Simulation summary

Q: What does TASK give for stannite Ag2ZnSiSe4 [I-42m] (-0.5% biaxial strain in the (001) plane)?
A: The calculated VBM–CBM gap is 1.66 eV.

Task: estimate the WC result for tetragonal Mg2MoW [P4mm].
Answer: calculated VBM–CBM gap 0.00 eV

Q: What does HSE06+D3(BJ) give for C2H3N [P21/c] (at 1.5 GPa)?
A: The calculated VBM–CBM gap is 8.13 eV.

Q: What does r²SCAN give for tetragonal As2NbSn2Ti [P4mm]?
A: The calculated VBM–CBM gap is 0.00 eV.

Q: What does TM give for Hf3Ti3CoSeS [P-6] (+1.6% biaxial strain in the (0001) plane)?
A: The calculated VBM–CBM gap is 0.00 eV.

Q: What does HSE give for monoclinic Co2PdSn4 [C2/m] (-0.8% (100) biaxial strain)?
A: The calculated VBM–CBM gap is 0.00 eV.

Task: estimate the r²SCAN result for monoclinic Ge2Ni3Ru3Si2 [Cm] (+0.5% (010) biaxial strain).
Answer: calculated VBM–CBM gap 0.00 eV

Q: What does PBEsol+DMFT give for orthorhombic CoIr5Ta2 [Amm2]?
A: The calculated VBM–CBM gap is 0.00 eV.

Q: What does HSE give for trigonal CaH2S2 [P-3m1] (cell parameters taken from SrH2S2)?
A: The calculated VBM–CBM gap is 4.70 eV.

Task: estimate the HSE12s result for rhombohedral Ge3In2S3Te3 [R3m].
Answer: calculated VBM–CBM gap 0.00 eV

Q: What does HSE give for trigonal IrOSr6 [P-31m] ([0001] axis strained uniaxially by +0.8%)?
A: The calculated VBM–CBM gap is 0.00 eV.

Q: What does HISS give for C8H6Se2 [P21/c] (at 1.5 GPa)?
A: The calculated VBM–CBM gap is 3.18 eV.

Q: What does r²SCAN give for monoclinic Ba4Ge3Si [Cm]?
A: The calculated VBM–CBM gap is 0.00 eV.

Task: estimate the HLE17 result for orthorhombic O2Sr [Pnma] (+0.5% (010) biaxial strain).
Answer: calculated VBM–CBM gap 3.81 eV

Q: What does r²SCAN give for Sn3Zn3Se5Te [P3m1]?
A: The calculated VBM–CBM gap is 0.00 eV.

Task: estimate the HSE06+D3(BJ) result for monoclinic BiSbTe3 [C2/m].
Answer: calculated VBM–CBM gap 0.56 eV

Task: estimate the GGA-PBEsol result for orthorhombic AgAlCu5Rh [Pmm2] ([010], [001] shear strain component = +1.12%).
Answer: calculated VBM–CBM gap 0.00 eV

Task: estimate the HSE06+D3(BJ) result for orthorhombic CO2 [Pnma].
Answer: calculated VBM–CBM gap 8.45 eV

Task: estimate the HSE result for trigonal ClEu2H3 [P-3m1].
Answer: calculated VBM–CBM gap 1.40 eV

Task: estimate the WC result for rhombohedral Mg2O6PbZr [R3].
Answer: calculated VBM–CBM gap 2.54 eV

Q: What does r2SCAN+D3(BJ) give for orthorhombic CF3I [Cmce]?
A: The calculated VBM–CBM gap is 3.83 eV.

Q: What does r2SCANh give for orthorhombic Bi2O6W [Aea2] (-3% (001) biaxial strain)?
A: The calculated VBM–CBM gap is 3.22 eV.

Q: What does N12-SX give for trigonal S6Sn2Zr [P-3m1]?
A: The calculated VBM–CBM gap is 1.95 eV.

Task: estimate the M06-SX result for hexagonal perovskite BaNiO3 (+2% (0001) biaxial strain).
Answer: calculated VBM–CBM gap 3.79 eV